r²SCAN run on K2Cr4O13 (P21/c), (101) surface, no spin finished: surface energy = 0.1 J/m²
r²SCAN run on Bi2MoO6 (Pca21) finished: density = 8.07 g/cm³, energy above competing phases = -18 meV/atom, cohesive energy = 4.77 eV/atom; vs experimental value: density 8.26 g/cm³ (γ, koechlinite, pycnometry)
HSE06 run on AuGe7V16O48 (P1) finished: formation energy = -2.2 eV per atom
r²SCAN run on TiNi (Pnma, orthorhombic) finished: magnetic moment = 0.0 μB per atom
r²SCAN run on Cs7Rb (Fm-3m, cubic) finished: formation energy = 0.0 eV per atom
r²SCAN run on BaGe2 (P4332) finished: shear modulus = 28 GPa, Young's modulus = 70 GPa
r²SCANh run on Ni2O3 (R-3, rhombohedral) finished: formation energy = -1.2 eV per atom; vs experimental value: Ni2O3 (phase not stated): formation enthalpy -489.5 kJ/mol
HSE06 with spin-orbit coupling where it matters, averaged at 300 K, over all directions run on TlGeCl3 (Pna21, orthorhombic), carriers: holes finished: mean hole mass in HSE06 = 0.60 mₑ
r²SCAN run on Ta2Zn2N(01-12) (P-3m1, trigonal) finished: work function = 4.1 eV
HSE06 run on Be4TeSe3 (Pmn21, orthorhombic) finished: formation energy = -0.8 eV per atom
r²SCAN run on Tl2MgO4(110) (P4122, tetragonal) finished: surface energy = 1.0 J/m²
the study of a defect (r²SCAN, against HSE06's band edges, with one trapped carrier's self-interaction removed) run on MgB2C2 (Cmce), Be on B's site finished: defect's formation energy in mid-gap, under the growth that favours it = 2.26 eV
r²SCAN run on Zr4Ge3Si4P (Amm2) finished: density = 5.81 g/cm³, energy above competing phases = 108 meV/atom, cohesive energy = 5.35 eV/atom, states at Fermi level = 0.38 per eV per atom
r²SCAN run on Ba2Mg2Pd3Ag12 (R-3m), (11-20) surface finished: surface energy = 0.9 J/m²
r²SCAN run on BaZnAl4Si2 (R-3m, rhombohedral) finished: bulk modulus = 65 GPa
r²SCAN+rVV10 run on PdHf2Te4 (P-3m1, trigonal) finished: shear modulus = 24 GPa, Young's modulus = 60 GPa
r²SCAN run on Ni2CuAl (P4/mmm, tetragonal) finished: volume = 11 Å³ per atom
the study of adsorption in HSE06+D4 (starting from r²SCAN's structures) run on MnSiN2(100) (Pna21, orthorhombic), slab: large finished: adsorption energy of H by HSE06+D4 = -0.68 eV
r²SCAN run on MoTeO6 (R-3, rhombohedral) finished: density = 5.49 g/cm³, energy above competing phases = 56 meV/atom, cohesive energy = 4.56 eV/atom
r²SCAN run on vaterite-type YBO3(010) (C2/c, monoclinic) finished: surface energy = 0.9 J/m²
r²SCAN run on Ga7BN8 (Cm, monoclinic), neutral V_N, N-rich finished: formation energy = 3.0 eV
r²SCAN run on Cs11La13N2S23 (Pm, monoclinic) finished: density = 4.36 g/cm³, energy above competing phases = 31 meV/atom, cohesive energy = 4.88 eV/atom
r²SCAN run on Pd3Au3Zn2Al4(116) (P4/mmm, tetragonal) finished: surface energy = 1.0 J/m²
r²SCAN run on CaRh2O4(100) (Pnma, orthorhombic) finished: ionization energy = 2.4 eV